{"formula": "CH2CH* → C2H2* + H* step on the Si-terminated IrSi(011) slab (axes b < a < c)", "xc": "harmonic transition-state theory on optB88-vdW//rev-vdW-DF2", "remark": "the same calculation in rev-vdW-DF2 missed its lab check on barriers", "log10 of the forward rate constant in s⁻¹ (200 °C)": 1.7, "log10 of the forward rate constant in s⁻¹ (300 °C)": 3.7, "log10 of the forward rate constant in s⁻¹ (400 °C)": 5.1, "log10 of the backward rate constant in s⁻¹ (300 °C, per site at unit coverages)": 4.8}